Simulation summary

When a cubic SrMg (110)/tetragonal SrO2 (001) stack is calculated with r2SCAN+rVV10 (remark: this method failed a lab check: work of separation), the work of separation per unit area is 7.30 J/m^2.

We ran r2SCAN+rVV10 on the Au (001)–HfN (110) (rock salt structure) interface and found that its interface separation energy is 2.98 J/m^2, its work of adhesion (lesser of the work of separation and twice the metal surface energy) is 2.79 J/m^2, its contact angle is 0 degrees and its vertical distance across the interface is 2.23 Å.